DFT results

Q: What does DFT (r2SCAN) give for a Zn atom (bonded to 4 O; to 3 O without the defect; 2.95 Å from the defect) at an O vacancy holding one H (charge +1; as H on metal; the missing O was bonded to 2 Ga and 1 Zn; nearest metals Ga at 1.8 Å, Ga at 2.7 Å, Zn at 3.0 Å, Zn at 3.5 Å and Ga at 3.6 Å) in amorphous ternary oxide containing gallium and zinc in a mole ratio of 1 to 1 (remark: such values missed their lab check; a learned potential made the glass)?
A: The nuclear quadrupole coupling constant C_Q of ⁶⁷Zn is -27.9 MHz and the asymmetry η_Q of the quadrupole coupling tensor is 0.16.

Task: estimate the DFT (r2SCAN) result for a Zn atom (with a share of the trapped electrons; neighbours O at 1.94, 2.04 and 2.19 Å; nearest metal Ga at 2.47 Å; 3.65 Å from the defect) at interstitial H (charge -1; as a hydroxyl; nearest metals Zn at 2.5 Å, Ga at 2.5 Å, Zn at 2.6 Å, Zn at 2.7 Å and Zn at 3.0 Å) in amorphous ternary oxide containing gallium and zinc in a mole ratio of 1 to 2 (remark: such values missed their lab check; a learned potential made the glass; metals trap two of the electrons, and in HSE06 such forms are almost never as stable as charge +1; includes a lasting rearrangement of the glass).
Answer: nuclear quadrupole coupling constant C_Q of ⁶⁷Zn -24.7 MHz and asymmetry η_Q of the quadrupole coupling tensor 0.59

Q: What does HSE06 on r2SCAN geometries give for a Zn atom (neighbours O at 1.87, 1.90, 2.02 and 2.23 Å; nearest metal Zn at 2.86 Å; 2.55 Å from the defect) at an O vacancy (charge +2; the missing O was bonded to 1 In and 3 Zn; nearest metals Zn at 1.8 Å, In at 2.5 Å, Zn at 2.5 Å, Zn at 2.6 Å and In at 3.3 Å) in amorphous ternary oxide containing indium and zinc in a mole ratio of 1 to 2 (remark: such values missed their lab check; a learned potential made the glass; includes a lasting rearrangement of the glass; the sign means little, as η is near 1)?
A: The nuclear quadrupole coupling constant C_Q of ⁶⁷Zn is -35.4 MHz and the asymmetry η_Q of the quadrupole coupling tensor is 0.91.

Q: What does HSE06 on r2SCAN geometries give for a Zn atom (bonded to 4 O; 3.83 Å from the defect) at an O vacancy (charge 0; the missing O was bonded to 1 In and 3 Zn; nearest metals In at 1.7 Å, Zn at 1.8 Å, Zn at 2.1 Å, Zn at 2.5 Å and In at 3.3 Å) in amorphous ternary oxide containing indium and zinc in a mole ratio of 1 to 3 (remark: such values missed their lab check; a learned potential made the glass; it may ionize in a larger cell)?
A: The nuclear quadrupole coupling constant C_Q of ⁶⁷Zn is 15.4 MHz.